BaCu4As2 [Cmmm] by r²SCAN → lattice parameter a 4.086 angstrom, unit-cell parameter b 15.34 angstrom, lattice parameter c 4.124 angstrom, crystal density 6.957 g/cc, avg. NN distance rNN 2.546 angstrom, smallest first-neighbour distance of copper 2.390 angstrom